cubic SrSeF6 (Fm-3m, no. 225) / HSE06 hybrid DFT / calculated E_g^dir: 5.94 eV / bandgap calculated with spin–orbit coupling (SOC): 5.79 eV / calculated minimum direct band gap with spin-orbit coupling: 5.79 eV
hexagonal Li3Ta7O19 (P63/m, no. 176) / HSE06 hybrid DFT / calculated E_g^dir: 4.57 eV / bandgap calculated with spin–orbit coupling (SOC): 4.33 eV / calculated minimum direct band gap with spin-orbit coupling: 4.55 eV
monoclinic Rb2Ag2US4 (C2/m, no. 12) / HSE06 hybrid DFT / calculated E_g^dir: 2.31 eV
WP4O12 (C2/c) / r2SCAN+U / calculated E_g^dir: 2.34 eV / bandgap calculated with spin–orbit coupling (SOC): 2.23 eV
tetragonal CsMgP (P4/nmm, no. 129) / HSE06 hybrid DFT / calculated E_g^dir: 2.01 eV / bandgap calculated with spin–orbit coupling (SOC): 1.93 eV
C20H32CoN10O8 (P-1) / HSE06 hybrid DFT / calculated E_g^dir: 4.61 eV
monoclinic C4H6O3S2 (P21/c, no. 14) / HSE06 hybrid DFT / calculated E_g^dir: 4.18 eV / bandgap calculated with spin–orbit coupling (SOC): 4.18 eV
tetragonal Tl2TaSCl5 (I4mm, no. 107) / HSE06 hybrid DFT / calculated E_g^dir: 3.30 eV / bandgap calculated with spin–orbit coupling (SOC): 2.88 eV / calculated minimum direct band gap with spin-orbit coupling: 3.26 eV
trigonal YAgSe2 (P3m1, no. 156) / HSE06 hybrid DFT / calculated E_g^dir: 2.66 eV / bandgap calculated with spin–orbit coupling (SOC): 2.47 eV / calculated minimum direct band gap with spin-orbit coupling: 2.54 eV
tetragonal Cs2CuCdCl6 (I4/mmm, no. 139) / HSE06 hybrid DFT / calculated E_g^dir: 2.53 eV
monoclinic LiCdNp2O8 (C2/m, no. 12) / HSE06 hybrid DFT / calculated E_g^dir: 2.38 eV
InAlMoO6 (P42nm) / HSE06 hybrid DFT / calculated E_g^dir: 2.53 eV / bandgap calculated with spin–orbit coupling (SOC): 2.53 eV